At the PBE0-D3(BJ)/SMD//B3LYP-D4 with no outer waters level, the aqueous half-reaction [Cu(OH)(H2O)5]²⁺ + H⁺ + e⁻ ⇌ [Cu(H2O)6]²⁺ (remark: the same calculation in ωB97M-V/SMD missed its lab check; the method's mean absolute error on like measurements is 0.38 V; a ligand is largely a radical, so the oxidation state is only formal) shows a standard reduction potential vs. SHE of 2.77 V.
According to HSE06, C_O–C_Si in alpha-quartz silicon(IV) oxide (space group No. 154) (charge -1, spin 1/2, about C1 symmetry, nucleus: Si with 3 O at 1.63 to 1.66 Å and 1 C at 1.85 Å, 1.85 Å from the atom with the most spin) (remark: this charge is never the stable one; the isotropic part lacks core polarization) has a ²⁹Si A-tensor principal component of least magnitude of 39.9 MHz, a middle principal silicon-29 HFC value by magnitude of 48.8 MHz and a largest-magnitude principal value of the ²⁹Si hyperfine tensor of 51.2 MHz.
At the HSE06 on r2SCAN geometries level, an O atom (bonded to 1 In, 1 Ga and 2 Zn at 1.90 to 2.35 Å) in amorphous indium gallium zinc oxide with an atomic ratio of In:Ga:Zn = 5:1:3 (defect-free, quenched sample 1) (remark: such values missed their lab check; a learned potential made the glass) shows a ¹⁷O quadrupole coupling constant (C_Q) of -2.03 MHz.
According to r2SCAN+rVV10//rev-vdW-DF2, Ru(Me-amd)(CO)2 adsorbed on Ru(10-15) (Me-amd: N,N'-dimethylacetamidinate) (remark: the same calculation in rev-vdW-DF2 missed its lab check) has a ΔE_form, energy zero set by solid Ru and CH4, NH3, H2O and H2 gases of 4.62 eV.
At the r2SCAN-D4//ωB97X-D3(BJ) level, gaseous Fe(CO)4 (name: tetracarbonyliron) (remark: not checked against measurements) shows a VDE (anion) of 3.10 eV.
At the harmonic transition-state theory on optB88-vdW//rev-vdW-DF2 level, the Langmuir–Hinshelwood reaction between Mo(NH)Cl3* and H* giving Mo(NH)Cl2* and HCl* on Mo/N-terminated beta-Mo2N(001) (remark: the same calculation in rev-vdW-DF2 missed its lab check on barriers; the program warned about an electronic state; the saddle is mainly another motion than the bond's breaking) shows a lg(k_f/s⁻¹) at 200 °C, site-normalised, unit coverages of -14.3, a lg(k_f/s⁻¹) at 300 °C, site-normalised, unit coverages of -9.2, a lg(k_f/s⁻¹) at 400 °C, site-normalised, unit coverages of -5.7 and a log10(k_rev/s⁻¹) at 300 °C, per site at unit coverages of 7.7.
According to rev-vdW-DF2, RuO3(ads) on RuAl(100) with Al termination (remark: this method missed its lab check) has an E_ads (negative if bound) of -6.58 eV and a formation energy, ΔE_form, using solid Ru, H2O gas and H2 gas as references of -0.52 eV.
At the LDA level, C-alloyed polar Pca2₁ HfO2 with C on 3.12% of cation sites (stress-free, one quasi-random Hf31CO64 cell, single domain, axis 1 the long one and 3 along the polarization as counted from fluorite) (remark: not checked against measurements) shows a piezoelectric constant e33 of -1.14 C/m², a piezoelectric constant e31 of -1.12 C/m², a piezoelectric constant e32 of -1.19 C/m², a piezoelectric constant e15 of -0.15 C/m² and a piezoelectric constant e24 of 0.59 C/m².
At the PBE0-D3(BJ)//ωB97X-D3(BJ) level, gaseous ScMe2⁻ (singlet, anion of: dimethylscandium) shows a S–T gap E_triplet − E_singlet (without ZPVE) of 0.26 eV.
According to ωB97X-D3(BJ), gaseous AsOF2 (name: difluorooxoarsenic) has a Hirshfeld charge on As of 0.59 e, a Hirshfeld charge on O of -0.25 e, a q_Hirshfeld per F atom of -0.17 e, an As Hirshfeld spin population of 0.31, an O Hirshfeld spin population of 0.56 and a Hirshfeld atomic spin population of each F of 0.07.
At the LDA on r2SCAN+rVV10 geometries level, a Pca2_1 HfO2 (001) slab in vacuum (6 cation layers) (polar axis c, with 3 H2O taken up on each face per 26 Å² cell, faces named by its polarization as cut) (remark: the same calculation in r2SCAN+rVV10 missed its lab check; the film left that phase as it relaxed, and what it became depends on the search; rough, as the bare film leaves this phase) shows an average adsorption energy E_ads per H2O molecule, referenced to the clean slab (negative if favourable) of -1.573 eV.
According to binary-encounter-Bethe (BEB) theory on Hartree-Fock orbitals with an ωB97M-V threshold, gaseous AsH(CF3) (name: hydrido(trifluoromethyl)arsenic) (remark: not checked against measurements) has an ionization rate constant K_iz for Maxwellian electrons at T_e = 2 eV of 1.4e-16 m³/s, an ionization rate constant K_iz for Maxwellian electrons at T_e = 3 eV of 1.2e-15 m³/s, an ionization rate constant K_iz for Maxwellian electrons at T_e = 5 eV of 7.8e-15 m³/s and an ionization rate constant K_iz for Maxwellian electrons at T_e = 10 eV of 4.4e-14 m³/s.
At the PBEsol + Boltzmann transport with a constant mean free path level, LiNi2Sn (space group Fm-3m) (r2SCAN structure) (remark: not checked against measurements; the lattice has imaginary phonons at 295 K in one or more functionals) shows a transverse orbital magnetoresistance Δρ/ρ at Bλ = 100 T nm (averaged over three axes) of 1.0 %, a transverse orbital magnetoresistance Δρ/ρ at Bλ = 1000 T nm (averaged over three axes) of 21 %, an orbital LMR at B × MFP = 100 T nm (mean of three axes) of 0.12 % and an orbital LMR at B × MFP = 1000 T nm (mean of three axes) of 3.8 %.
According to ωB97M(2) with measured sublimation enthalpies and rev-vdW-DF2's formation energy of the solid, the reaction Ti(CH3)2Cp2(g) + 2/3 Si3H8(g) → TiSi2(s) + 12/5 CpH(g) + 52/15 H2(g) (remark: the same calculation in ωB97M-V missed its lab check) has an enthalpy change of the reaction at 298 K of 0.54 eV.
At the ωB97M-V//r2SCAN+rVV10 level, the etch step (*Si)SiCl3 + HCl(g) → *SiH + SiCl4(g) (HCl breaking the last Si-Si back bond; once the site has reacted with 2 HCl) on silicon (100)-(2×1) with a single hydrogen on each dimer atom (1.18 nm² cell) (remark: r2SCAN+rVV10 missed its lab check on barriers; a lower path may exist; includes a rearrangement after desorption; other bonds change too) shows an effective barrier including desorption, defined as the largest rise from any state to a later state of 2.53 eV.
At the optB88-vdW//rev-vdW-DF2 level, SiI2CH3 adsorbed on the Si-terminated (112) surface of tetragonal MoSi2 (remark: the same calculation in rev-vdW-DF2 missed its lab check) shows an energy of formation from CH4(g), SiH4(g), HI(g) and H2(g) of -2.74 eV.
According to r2SCAN+rVV10, initially clean amorphous InGaZnO4 after adsorption of 12.0 HBr/nm² (1.16 nm² cell) (remark: a rebuilt layer, which a real surface needn't reach; one patch of a glass that a learned potential made) has an avg. Bader partial charge prior to modification, surface O binding 1 added H of -1.27 e, a mean atoms-in-molecules (AIM) Bader charge after the modification for surface O having 1 added H in its coordination shell of -1.28 e, a mean length of the intact back bonds to Ga, In, Zn before the modification (surface O bonded to 1 H of the added atoms) of 1.918 Å and a mean length of the intact back bonds to Ga, In, Zn after the modification (surface O bonded to 1 H of the added atoms) of 1.914 Å.
At the PBE0-D3(BJ) level, gaseous SbCl2(OiPr) shows a d_Sb-Cl (central atom-ligand bond) of 2.354 Å, a d_Sb-O (central atom-ligand bond) of 1.919 Å, an IAO net atomic charge on the central antimony atom of 1.21 e and a Bader charge of the central Sb atom of 1.72 e.
According to DD-r2SCAN, O_i–O_i in corundum (aluminum(III) oxide) (in its lowest form at each charge) (remark: not checked against measurements) has a trap level E_t − E_v (+/0) of 2.40 eV, a pressure coefficient of the (+1/0) charge transition level with respect to the valence band edge of 29 meV/GPa and a pressure coefficient of the depth of the (+1/0) charge transition level below the conduction band edge of 21 meV/GPa.
At the binary-encounter-Bethe (BEB) theory on Hartree-Fock orbitals with an ωB97M-V threshold level, gaseous Ni(C2Me2)(CO)3 (name: (2-butyne)tricarbonylnickel) (remark: not checked against measurements; its ionization threshold is unsure; Hartree-Fock's electronic state may differ from DFT's) shows a total ionization cross section at an incident electron energy of 8 eV of 0.0688 Å², a total ionization cross section at an incident electron energy of 10 eV of 0.293 Å², a total ionization cross section at an incident electron energy of 12 eV of 0.749 Å², a total ionization cross section at an incident electron energy of 15 eV of 1.65 Å², a total ionization cross section at an incident electron energy of 20 eV of 4.37 Å² and a total ionization cross section at an incident electron energy of 30 eV of 10.3 Å².
According to vdW-DF2, bis(N,N'-diisopropylacetamidinato)cobalt adsorbed on bare Cu(111) (coverage 0.67 per nm², intact) (remark: partly dissociated, with a bond stretched by over 18%) has a min. d(Co–Cu), adsorbate Co to surface Cu of 2.71 Å.
At the scalar-relativistic Hartree-Fock level, an isolated neutral P–Au atom pair (lowest electronic state found, head-on collision, by centre-of-mass energy) (remark: not checked against measurements) shows a distance of closest approach at 1 eV of 1.869 Å, a distance of closest approach at 3 eV of 1.766 Å, a distance of closest approach at 10 eV of 1.554 Å, a distance of closest approach at 30 eV of 1.323 Å, a distance of closest approach at 100 eV of 1.061 Å and a distance of closest approach at 300 eV of 0.831 Å.
At the r2SCAN ΔSCF on r2SCAN+rVV10 geometries level, an N atom (in C4H12N2Sn; bonded to 2 C and Sn) of reacted Sn(NMe2)4 (split into C4H12N2Sn (on Mo) and 2 × C2H6N (on Mo)) on bare Mo(110) surface (coverage 0.89 per nm²) (remark: its lab check passed, but had no case like this; other products may be lower; the hole is probably overscreened in this small cell; a charge-transfer final state, so the main line may lie higher) shows a BE(N 1s) relative to the Fermi edge with single-line experimental calibration of 397.93 eV.
According to PBEsol, randomly distributed substitutional P on Co sites in cobalt metal (space group No. 194) (6.2 per 100 lattice sites, begun with parallel moments) has an approximate Co share of the projected DOS at the Fermi level of 99 % and an approximate P share of the projected DOS at the Fermi level of 1 %.